Computed values

Formula & Symmetry & System & Method & Remark & Result & experimental value \\
\hline
Ba3Pd7B2 & R-3m & - & DFT-r2SCAN & - & magnetic moment 0.00 μB/atom & - \\
wolframite-type ScNbO4 & P2/c & - & AFQMC on the volume (with the RPA's size correction) & - & bulk modulus by AFQMC 150.2 GPa; volume by AFQMC 11.46 Å³ per atom; correction by AFQMC to the volume -1.5 % & - \\
Sc2GeSb & R-3m & - & DFT-r2SCAN & - & magnetic moment 0.00 μB/atom & - \\
tetragonal Zn4MnTe4Se(2 1 0) & I-4, no. 82 & - & DFT-r2SCAN & - & surface energy 0.34 J/m2 & - \\
orthorhombic SrSnS3 & Pnma, no. 62 & - & r2SCAN+rVV10 & - & formation energy -1.34 eV/atom & - \\
PrVO3 & P21/c & - & r2SCAN+U & - & shear modulus 78 GPa; Young's modulus 206 GPa & - \\
monoclinic AgSn2As3 & Cc, no. 9 & - & r2SCAN+rVV10 & - & formation energy -0.03 eV/atom & - \\
rhombohedral Pb4SnSe5 & R-3m, no. 166 & - & r2SCAN+rVV10 & without spin-orbit coupling & calculated band gap 0.31 eV & - \\
monoclinic Ti6C5(1 3 1) & C2/m, no. 12 & - & DFT-r2SCAN & - & surface energy 1.99 J/m2 & - \\
IrB3 & P63/mmc & (10-10) surface & DFT-r2SCAN & - & surface energy 1.62 J/m2 & - \\
tetragonal W3P & I-42m, no. 121 & - & r2SCAN+DMFT at 600 K with a fixed double counting, paramagnetic & - & paramagnet's gap by DMFT 0.0 eV; mass enhancement by DMFT 1.08; electronic heat capacity coefficient γ by DMFT, per formula unit 5.6 mJ/(mol K²); largest instantaneous local moment along one axis by DMFT 1.71 μB; paramagnet's largest lasting local moment along one axis by DMFT 0.08 μB & W3P (I-4): band gap 0 eV (a metal, no gap) \\
hexagonal ZrFe6Sn6 & P6/mmm, no. 191 & - & DFT-r2SCAN & - & shear modulus 67 GPa; Young's modulus 168 GPa & - \\
Fe2Be & I4/mcm & (101) surface & DFT-r2SCAN & - & work function 4.42 eV & - \\
tetragonal Cs4InI5 & I4, no. 79 & - & DFT-HSE06 & - & calculated least direct gap 3.69 eV; calculated band gap with spin-orbit coupling 3.58 eV & - \\
antiperovskite Ti3InC & - & temperature: 300 & DFT-r2SCAN & - & share of the heat-carrying phonons' scattering that is by four-phonon collisions at 300 K by the Boltzmann equation in r2SCAN 7.0 %; free path beyond which half of the heat is carried at 300 K by the Boltzmann equation in r2SCAN 18.4 nm & - \\
tetragonal MgCd4S5 & I-4, no. 82 & - & r2SCAN+U & - & bulk modulus 60 GPa & - \\